Measurements on SnS (Pnma) find a band gap of 1.1 eV (herzenbergite, indirect). At the HSE06 level, herzenbergite (SnS) shows a computed bandgap of 1.36 eV.
According to r²SCANh, Ge1 Lu2 O5 (space group Pnnm, #58) has a computed bandgap of 5.00 eV.